Simulation summary

At the r2SCAN+rVV10 level, potassium indium gallium iodide (K2InGa3I6) (C2/m) shows an average volume per atom of 38.5 Å^3/atom.
According to r2SCAN, Na2YRhO4 (P2/m) has an energy separation ΔE to the next valence band of 0.52 eV.
At the r2SCAN level, F1 Na1 Nb6 O15 (Amm2) shows an average QTAIM atomic volume of Na of 9.1 Å^3, an average QTAIM atomic volume of Nb of 9.1 Å^3, an average QTAIM atomic volume of O of 14.6 Å^3 and an average QTAIM atomic volume of F of 11.9 Å^3.
According to r2SCAN, calcium nickel germanide (Ca3NiGe3) (C2/m) has an interband ε2 at 0.5 eV of 16, an interband ε2 at 0.75 eV of 14, an interband ε2 at 1 eV of 13, an interband ε2 at 1.25 eV of 13, an interband ε2 at 1.5 eV of 11 and an interband ε2 at 2 eV of 15.
At the r2SCAN level, As4 Hf2 Ni2 Pd2 Zr1 (Pm) shows a Bader partial charge averaged over Hf sites of 1.73 e, a Bader partial charge averaged over Zr sites of 1.63 e, a Bader partial charge averaged over Ni sites of -0.21 e, a Bader partial charge averaged over Pd sites of -0.49 e and a Bader partial charge averaged over As sites of -0.92 e.
At the r2SCAN+rVV10 level, sodium lanthanum yttrium selenide (Na3LaY2Se6) (C2/m) shows an E_hull of 6 meV atom⁻¹, a cohesive energy Ec of 4.71 eV/atom and a density of 4.55 g/cm³.
According to r2SCAN, intermetallic GdPtSn (Pnma) has an average volume per atom of 22.2 Å^3/atom.
At the r2SCAN level, intermetallic Sc12MgAl3 (P4/mmm) (remark: metallic, and in good metals electrons carry most of the heat) shows a ratio of bulk to shear moduli (K/G) of 1.50, a longitudinal speed of sound of 6.26 km s⁻¹, a shear wave velocity of 3.72 km s⁻¹, an average acoustic velocity of 4.12 km s⁻¹, a Debye temp. of 434 K and a minimum lattice thermal conductivity of 0.96 W m-1 K-1.